| Compound | Symmetry | System | Method | Remark | Result |
|---|---|---|---|---|---|
| supported Pd_4 cluster on a single layer of WSe2 | - | unreacted with the surface | HSE06+D3(BJ)//r2SCAN+rVV10 | the same calculation in r2SCAN+rVV10 missed its lab check | energy of the heaped or upright form less the flat-lying form 0.20 eV |
| W (wolfram) | #223 | migration of the Co interstitial | RPBE on r2SCAN geometries | the same calculation in r2SCAN missed its lab check | E_saddle,max − E_sub 4.53 eV |
| gas-phase dissociation CF2=CFCH=CH2 → CH2CHCFCF + F | - | parent molecule: 1,1,2-trifluoro-1,3-butadiene | r2SCAN-D4//ωB97X-D3(BJ) | not checked against measurements | 0 K bond dissociation energy 5.37 eV |
| the aqueous cleavage of the In-O bond of In(OH)2(H2O)-OSn(OH)3 (a cluster model of an oxide of In, Ga, Zn or Sn, such as IGZO or ITO) by oxalic acid | - | 3 further explicit waters, etchant at 1 mol/L, a path on which the metal first binds the new group | r2SCAN-D4/SMD//B3LYP-D4 | this method missed its lab check; no saddle was found, so a constrained structure stands in for it; includes the metal's uptake of water; the metal may hold too few waters; forms with a further bridge, which can be much lower, were left out | free energy of the second transition state (formation of the In–O bond) relative to the isolated reactants at 25 °C -23.2 kJ mol⁻¹ |
| amorphous InGaZnO4 of low density (5.53 g/cm³) | - | O atom (neighbours Zn at 1.91 Å (which has 3 O), Ga at 1.93 Å (4 O), Zn at 2.12 Å (4 O), In at 2.26 Å (5 O); 2.48 Å from the defect) at an O vacancy (charge +2; the missing O was bonded to 2 In and 1 Zn; nearest metals In at 2.2 Å, In at 2.4 Å, Zn at 2.6 Å, Zn at 3.7 Å and Zn at 3.7 Å) | HSE06 ΔSCF on r2SCAN geometries | not checked against measurements; a learned potential made the glass; without the cell's charged background, about 0.2 eV higher per unit of positive charge | O 1s BE shift vs. mean O BE of the defect-free film 0.70 eV |
| cyclo[C(CH2CH3)(SiI2)CHCHCHCH] adsorbed on RuSi(110) (CsCl structure) with mixed Ru/Si termination | - | - | rev-vdW-DF2 | - | nearest-neighbour Si_ads–Ru_surf distance 2.32 Å; nearest-neighbour I_ads–Ru_surf distance 2.79 Å; longest C–C bond in the adsorbed species 1.53 Å; length of the C–Si bond in the adsorbed state 1.97 Å; longest intra-adsorbate Si-I bond length 2.81 Å |
| a-HfAl2O5 | - | reaction Hf-O + H2O → Hf-OH + H-O of one molecule with one Hf-O bond, at one 2 Å bond picked as typical, with the attacked Hf bonded to 7 O, and the leaving O to 1 Al and 2 Hf at angles of 103° and 121° to the bond | PBE0-D3(BJ) on r2SCAN+rVV10 geometries | a learned potential made the glass | theoretical band gap E_g at Γ of the pristine host (no molecule present) 6.57 eV; theoretical cell bandgap at the Γ point with the molecule adjacent, prior to reaction 6.41 eV |
| layered hexagonal (held flat) AlN with Zn on 4.17% of the cation sites and V on 2.08% of the cation sites | - | stress-free, one quasi-random Al45Zn2VN48 cell | HSE06 on r2SCAN+rVV10 geometries | not checked against measurements | total energy difference with respect to the wurtzite phase 209.0 meV per formula unit |